Computed values

Calculations on tetragonal HgSnAs2 [I-42d] with GGA-PBEsol yield a polycrystalline shear modulus in the Voigt-Reuss-Hill approximation of 24.01 GPa, a VRH Young's modulus of 62.93 GPa, a C11 of 75.64 GPa, a C12 of 45.38 GPa, a C13 of 45.21 GPa and a C33 of 74.63 GPa.
With PET-MAD-S 1.6 (machine-learned potential), we obtain for cubic TaV3C4 [Pm-3m] a polycrystalline shear modulus in the Voigt-Reuss-Hill approximation of 149.2 GPa, a VRH Young's modulus of 373.0 GPa, a maximum zone-centre phonon frequency ω_max of the modelled cell of 690.2 cm⁻¹, a mixing enthalpy with respect to Fm-3m TaC and Fm-3m VC of 25.61 meV atom⁻¹, a Poisson's ratio (Hill) of 0.250 and an isotropic aggregate VP of 7.373 km/s.